First-principles data

amorphous In-Zn oxide (In:Zn = 1:3), O atom (bonded to 4 Zn; 3.74 Å from the defect) at an O vacancy with one H 2.1 Å away (charge -1; as H on metal; the missing O was bonded to 2 In and 2 Zn; the metals nearest to the vacant site are Zn at 1.7 Å, In at 2.0 Å, Zn at 2.3 Å, In at 2.6 Å and Zn at 2.6 Å)
functional: LAK on r²SCAN geometries
remark: such values missed their lab check; a learned potential made the glass; it may ionize in a larger cell; metals trap two of the electrons, and in HSE06 such forms are almost never as stable as charge +1
quadrupole coupling C_Q of ¹⁷O: 2.84 MHz